{"formula": "four-coordinate vacancy next to Sn in HfO2 (Δμ(O) = −3.9 eV)", "xc": "VASP (PBEsol, Makov-Payne)", "first-electron relaxation energy [eV]": 1.39, "effective correlation energy U [eV]": -0.494}